At the HSE06 hybrid DFT level, the complex formed by La incorporated on the Hf sublattice and W incorporated on the Hf sublattice in monoclinic hafnium oxide (charge 0, spin 1/2, about C1 symmetry, nucleus: O with 1 W at 2.08 Å and 3 Hf at 2.18 to 2.29 Å, 2.08 Å from the atom with the most spin) shows a ¹⁷O principal hyperfine coupling constant (smallest in magnitude) of 3.87 MHz, a ¹⁷O principal hyperfine coupling constant (middle by magnitude) of 5.65 MHz, a ¹⁷O HFC principal value Aii (greatest in magnitude) of -8.24 MHz and a core-polarization contribution to the ¹⁷O isotropic hyperfine coupling constant of 1.69 MHz.

At the LC-ωPBE-D3(BJ)/SMD//B3LYP-D4 level, F⁻-induced Ge-Ge bond breaking in GeH2(GeH3)-GeH3 (a germanium cluster model) in water (direct reaction in 1 M etchant without forming an adduct, 4 extra explicit solvent waters) (remark: this method missed its lab check; the change with temperature is unreliable; ωB97M-V's barriers for Ge and SiGe are far above those from measured etch rates) shows a log10 of the Eyring rate constant per bond (s⁻¹) at 80 °C and 1 M etchant of -13.2.

According to RPBE on rescaled r²SCAN geometries, a self-supporting film (orientation (001), thickness 1.89 nm) of diplatinum silicide (Pt2Si) [I4/mmm] (13 atomic layers, Si-terminated on both sides, T = 300 K, transport along [010]) (remark: not checked against measurements) has a width-normalised Sharvin conductance GSh/W of 10.3 G₀/nm, a conductance per unit cross-section in the ballistic limit of 0.420 ×10¹⁵ S/m², a Sharvin conductance per unit area relative to the bulk value of 0.858 and an electrical conductivity normalized to the bulk value for the same constant relaxation time of 0.540.

At the PBE0-D3(BJ) on r²SCAN+rVV10 geometries level, the reaction B-O + H2S → B-SH + H-O of one molecule with one B-O bond in B- and P-doped silica glass with B:P:Si = 3:2:14 (simulated as Si28B6P4O75) (for one 1.37 Å B–O bond chosen for a low-energy transition state, attacked B bonded to 3 O, leaving O bonded to 1 B and 1 Si with a bond angle of 118°) (remark: the same calculation in r2SCAN+rVV10 missed its lab check on reaction energies; the glass is a bond-switching model; the attacked bond doesn't fully break) shows an energy of reaction from the separated gas molecule and glass, negative when energetically favored of 0.69 eV.

At the r²SCAN+rVV10 level, polar Pca2₁ Hf0.5Zr0.5O2 with cation-site fractions of 3.12% Si and 3.12% Ce (fully relaxed, one Hf15Zr15SiCeO64 SQS, uniform shift-across (SA) switching path through Pbcm, O passing through the cation planes) (remark: this method missed its lab check; real films switch at far lower fields) shows an intrinsic coercive field from the maximum slope of the switching path, forward of 24.8 MV/cm and an Ec (intrinsic, max. path slope, backward) of 18.7 MV/cm.

At the r²SCAN+rVV10//rev-vdW-DF2 level, the reaction Ru(C6H6)(chd)* → Ru(chd)* + C6H6* on Al-terminated RuAl(100) precovered with 1.9 CH3CH(CH2)CH3 per nm² (1.61 nm² cell, chd: 1,3-cyclohexadiene) (remark: the same calculation in rev-vdW-DF2 missed its lab check on clean surfaces' barriers; only an estimate, as no saddle converged; it binds differently on the clean surface; the clean surface's value is doubtful) shows a transition-state energy relative to that on the clean surface, both referenced to the gas phase of -0.35 eV.

According to ωB97X-D3(BJ), the reactant complex of the gas-phase abstraction Co(tmeda)Cl2 + OH → Co(CH3N(CH3)CH2CHN(CH3)CH3)Cl2 + H2O (triplet; tmeda: tetramethylethylenediamine) (remark: spin-contaminated) has a C–H distance (bond broken in the reaction) of 1.10 Å, a Mayer bond order of the C–H bond broken in the reaction of 0.92, a d(O–H) for the bond formed by the reaction of 3.72 Å and a Mayer bond order for the oxygen–hydrogen bond established in the course of the reaction of 0.00.

According to DFT (PBEsol), the band of the O-H stretch of weakly hydrogen-bonded OH bonded to Si (2 modes per cell) at the reacting site after the step In-O-H* + HfCl4 → In-O-HfCl3* + HCl (earlier: InMe3 binds at O-H and loses Me as CH4, then H2O replaces the grafted group's Me with OH, releasing CH4 (twice)) on α-cristobalite SiO2(101) with 4.9 single silanols per nm² (1.6 nm² cell) (remark: another conformer than in r2SCAN+rVV10; the product may have lower forms) has a mean bond distance of the stretching bonds of 0.983 Å.

At the detailed balance with unit sticking on r²SCAN+rVV10//rev-vdW-DF2 level, cyclo[CH2CH2CH2CH2CH2] on Al/Cu-terminated (001)-oriented η2-CuAl (axes chosen so that b < c < a) (remark: the same calculation in rev-vdW-DF2 missed its lab check on binding energies) shows a lg(k_des/s⁻¹) at T = 200 °C of 11.4, a lg(k_des/s⁻¹) at T = 300 °C of 12.0 and a lg(k_des/s⁻¹) at T = 400 °C of 12.5.

At the r²SCAN+rVV10 level, GaN(0001) with every outermost Ga singly capped (OH:H2O = 3:1), after adsorptive uptake of 3.8 HCl nm⁻² (lateral cell area of 1.05 nm²) (remark: a rebuilt layer, which a real surface needn't reach; from a provisional projection; the polar slab has an unscreened field; the starting surface has a lower form) shows an ICOHP before modification, averaged over the intact back bonds between Ga and lifted surface N bound to 2 added H of -5.64 eV and a mean ICOHP per surviving N–Ga back bond on the modified surface (lifted surface N bonded to 2 of the added H atoms) of -4.37 eV.

At the PBEsol on r²SCAN+rVV10 geometries level, perovskite CaTiO3 with 2 Sr for Ca and 2 Zr for Ti in 8 formula units (one quasi-random cell, stress-free, space group Cc, pseudocubic axes a ≤ b ≤ c) (remark: not checked against measurements) shows an average BEC of Sr along a of 2.43 e, an average Born effective charge of Sr along the b axis of 2.43 e, an avg. Sr Born effective charge (BEC, cc component) of 2.61 e, an average BEC of Ca along a of 2.49 e, an average Born effective charge of Ca along the b axis of 2.49 e and an avg. Ca Born effective charge (BEC, cc component) of 2.56 e.

According to r2SCAN meta-GGA, vacancy-trapped carbon in zirconium (Zr) [P63/mmc] (relative to the vacancy-free host, C adjacent to 6 Zr, CH4 as C source and H2 as by-product) (remark: not checked against measurements; a site further from the vacancy may bind it more) has an E_sol (no ZPE) of 1.72 eV and a ZPE-corrected solution energy of 1.15 eV.